With MACE-MPA-0+D3(BJ) (machine-learned potential), we obtain for an ultrathin sheet of BiSbSTe2 (No. 160) (thickness 1 layer) a cleavage energy of 0.44 J m⁻². Calculations on a (010) slab of MgGeAs2 (No. 33) (8.4 Å slab) with PBE+D3(BJ) yield an E_vac − E_VBM of 5.21 eV. Calculations on Sc3AlN4 (I4/mmm) with DFT-PBE yield a calculated largest spacing between adjacent energy levels near the Fermi level of 0.403 eV and a calculated HOMO-LUMO gap of 0.403 eV. Calculations on a (110) slab of zinc blende Si0.5Ge0.5 (slab thickness 9.8 Å, H-passivated) with DFT (LDA) yield an EA of 3.26 eV.